Computed values

r²SCAN+rVV10 gives (Y, Nb) co-doped CaTiO3 perovskite (1 Y and 1 Nb on Ti sites per 8 f.u.) (lowest arrangement found, stress-free, space group P1) (remark: not checked against measurements) an avg. bond distance for Ca of 2.447 Å, a shortest Ca–ligand distance of 2.273 Å, a Ca effective coordination number of 7.1, a maximum displacement d_max of Ca from its ideal site of 0.36 Å, an avg. bond distance for Ti of 1.949 Å and a shortest Ti–ligand distance of 1.830 Å. r²SCAN+rVV10 predicts that Hf-doped CaTiO3 perovskite (3 Hf replacing Ti per 8 f.u.) (one quasi-random cell, stress-free, space group P1) (remark: not checked against measurements) has an avg. bond distance for Ca of 2.453 Å, a shortest Ca–ligand distance of 2.299 Å, a Ca effective coordination number of 7.1, a maximum displacement d_max of Ca from its ideal site of 0.34 Å, an avg. bond distance for Hf of 2.060 Å and a shortest Hf–ligand distance of 2.038 Å. r²SCAN+rVV10 gives the perovskite polymorph of CaTiO3 ((001) film at -3% biaxial strain, space group Pm) (remark: not checked against measurements) an avg. bond distance for Ca of 2.420 Å, a shortest Ca–ligand distance of 2.257 Å, a Ca effective coordination number of 7.4, a maximum displacement d_max of Ca from its ideal site of 0.33 Å, an avg. bond distance for Ti of 1.919 Å and a shortest Ti–ligand distance of 1.868 Å. r²SCAN+rVV10 predicts that Ca-doped BaTiO3 perovskite (3 Ca replacing Ba per 8 f.u.) (one quasi-random cell, stress-free, space group Pmm2) (remark: not checked against measurements) has an avg. bond distance for Ca of 2.599 Å, a shortest Ca–ligand distance of 2.427 Å, a Ca effective coordination number of 8.7, a maximum displacement d_max of Ca from its ideal site of 0.46 Å, an avg. bond distance for Ba of 2.818 Å and a shortest Ba–ligand distance of 2.722 Å.